First-principles data

formula  symmetry  functional  E_form [eV/atom]
Mo2PtPd6  C2/m  PBEsol  -0.13
Sn2SSe  Pmc2_1  r2SCAN+rVV10  -0.51